Computed values

r2SCAN meta-GGA run on diamond cubic Si (Fd-3m), Ge on Si's site next to N on Si's site, charge -1 (remark: such values missed their lab check; one k-point can split like atoms by about 0.3 eV; the frozen core may make Si's shifts 10 to 20% too large) finished: initial-state Si 2p core-level shift (CLS) in binding energy vs. pristine bulk, mean over 3 atoms 2.4 Å from the defect centre = 0.59 eV, initial-state Si 2p core-level shift (CLS) in binding energy vs. pristine bulk, mean over 3 atoms 3.3 Å from the defect centre = -0.48 eV, initial-state Si 2p core-level shift (CLS) in binding energy vs. pristine bulk, mean over 5 atoms 3.7 Å from the defect centre = -0.10 eV, initial-state Si 2p core-level shift (CLS) in binding energy vs. pristine bulk, mean over 3 atoms 4.5 Å from the defect centre = -0.35 eV, initial-state Si 2p core-level shift (CLS) in binding energy vs. pristine bulk, mean over 2 atoms 5.3 Å from the defect centre = -0.37 eV